Computed values

monoclinic ordered Si0.5Ge0.5F4 [C2/m] was studied in PBE0, where its calculated band gap equals 7.34 eV.